- a-InGaZnO4 (cooling rate 270 K/ps), O atom (bonded to 2 Ga and 1 Zn at 1.84 to 2.02 Å), pristine structure from quench run 5: r2SCAN with semicore states (remark: such values missed their lab check; a learned potential made the glass) quadrupole coupling C_Q of ¹⁷O 2.98 MHz